In2AlP2As in P3m1 | DFT (PBE) | incompressibility: 62 GPa
TaAl5 in P-3m1 | DFT (PBEsol) | incompressibility: 100 GPa
RbKTe3 in Cmc21 | MACE-MPA-0 (machine-learned potential) | incompressibility: 13 GPa
Si4Ge5C in R3m | PET-MAD-S 1.6 (machine-learned potential) | incompressibility: 87 GPa